Simulation summary

amorphous In-Ga-Zn-O (In:Ga:Zn = 2:1:1), Zn atom (bonded to 4 O at 1.92 to 2.06 Å), pristine, quenched model 6
functional: r2SCAN with semicore states
remark: such values missed their lab check; a learned potential made the glass
C_Q(⁶⁷Zn): 13.9 MHz

gaseous V(SH)2⁻, quintet, anion of: bis(sulfanyl)vanadium
functional: ωB97X-D3(BJ)
ZPE: 0.448 eV
harmonic frequency of the softest vibrational mode: 44 cm^-1
highest harmonic frequency ω_max: 2700 cm^-1

the reaction Ru(C2H5)Cp(CO)2(g) + 19/3 O3(g) → Ru(s) + 7 CO2(g) + 2 CO(g) + 5 H2O(g)
functional: r2SCAN+rVV10//rev-vdW-DF2
remark: this method missed its lab check, putting depositions too far uphill
reaction energy (electronic): -48.75 eV
reaction free energy at 200 °C with each gas at 1 bar: -53.01 eV
reaction free energy at 300 °C with each gas at 1 bar: -53.93 eV
reaction free energy at 400 °C with each gas at 1 bar: -54.84 eV

Mo(PF2)(PF3)* fragmentation step giving Mo(PF2)* + PF3* on an Mo(110) slab
functional: RPBE//rev-vdW-DF2
remark: no saddle was found on the path
peak energy of the proposed reaction pathway with respect to the adsorbed reactant: 0.40 eV

amorphous ternary oxide containing indium and gallium in a mole ratio of 1 to 1, O atom (bonded to 1 In and 2 Ga at 1.80 to 2.05 Å), pristine, quenched model 1
functional: HSE06 on r2SCAN geometries
remark: such values missed their lab check; a learned potential made the glass
¹⁷O C_Q: 5.97 MHz

bare Cu(111) surface, tetrakis(tert-butoxo)hafnium adsorbed on a full inhibitor layer of ethanol (bound by EtOH → C2H5O* + ½ H2; 4.7 per nm²), 1.48 nm² supercell
functional: r2SCAN+rVV10
remark: not checked against measurements; the inhibitors move aside, over an unknown barrier
adsorption energy for molecular (undissociated) adsorption, negative if favourable: -0.93 eV

wurtzite GaN with Sc on 25% of the cation sites, with the dopants confined to every second basal plane, stress-free, Ga36Sc12N48 cell, uniform polarization reversal through the layered hexagonal structure
functional: r2SCAN+rVV10
V/N_cation at the transition state: 23.05 Å3
(c/a)_TS: 1.325
calculated Eg (at the transition state): 1.5 eV

amorphous SiO2 (4.1 F nm⁻²), etch step (*O)2SiF2 + Cl(g) → (*O)SiClF2 + *O• (Cl• breaking the Si-O back bond, from the Si side; once the site has reacted with 1 HF), initial bond lengths at one Si site: Si–F 1.56 and 1.57 Å, Si–O 1.60 and 1.60 Å, cell area 1.45 nm²
functional: ωB97M-V//r2SCAN+rVV10
remark: r2SCAN+rVV10 missed its lab check on barriers; one patch of a glass that a learned potential made; one site of one small amorphous model; semilocal DFT tends to lower or remove radicals' barriers; the surface is metastable, as it has a lower form
ΔE‡ relative to the adsorbed state: 1.40 eV
energy barrier for the back reaction: 0.09 eV
largest cumulative energy rise between any state and a later one on the reaction pathway: 1.40 eV